Computed values

H:Si(100)-2×1 with both atoms of every dimer singly terminated, reaction Si-H* + InMe2(dmp) → Si-InMe(dmp)* + CH4 (ligand exchange on a hydrogen-ended surface; dmp = 3-dimethylaminopropyl), 1.18 nm² cell | r2SCAN+rVV10 | zero-point correction to the barrier height measured from the adsorbed reactants -0.04 eV | ΔE_ZPE of the TS, referenced to infinitely separated reactants -0.04 eV | ΔZPE_ads (pre-reaction state) 0.00 eV | ΔE_ZPE of reaction, separated products minus separated reactants 0.07 eV